First-principles data

When an isolated sheet of ZnH₂O₂ is calculated with DFT-PBE, the conduction band minimum below the vacuum level is 1.65 eV.
We ran PBE0@PBE on a (0 1 0) slab of double perovskite WZnSr₂O₆ (#14) (d_slab = 8.4 Å) and found that its conduction band minimum below the vacuum level is 2.64 eV.
When a (112̄0) slab of MgGeN₂ (#160) (d_slab = 9.6 Å) is calculated with r2SCAN+D3(BJ), the conduction band minimum below the vacuum level is 3.95 eV.
We ran WC on a (0 1 0) slab of ordered Sn₀.₅Si₀.₅O₂ (#65) (d_slab = 9.7 Å) and found that its conduction band minimum below the vacuum level is 6.07 eV.
When a (112̄0) slab of In₂SrP₂ (#194) (d_slab = 8.3 Å) is calculated with rev-vdW-DF2, the conduction band minimum below the vacuum level is 3.50 eV.
When a (101̄0) slab of AgHF₂ (#166) (d_slab = 7.8 Å) is calculated with DFT (r2SCAN), the conduction band minimum below the vacuum level is 5.88 eV.
We ran DFT-PBE on a (112̄0) slab of ZnCdMg₂O₄ (#156) (d_slab = 5.1 Å) and found that its conduction band minimum below the vacuum level is 3.92 eV.
When a (112̄0) slab of CuPt-ordered In₀.₅Ga₀.₅P (#160) (d_slab = 8.0 Å) is calculated with PBE+D3, the conduction band minimum below the vacuum level is 3.98 eV.